In experiments on HfSe2 (P-3m1), the band gap is 1.13 eV. When 1T-hafnium diselenide [P$\bar{3}$m1, #164] is calculated with r2SCAN+rVV10, the calculated E$_{gap}$ is 0.79 eV.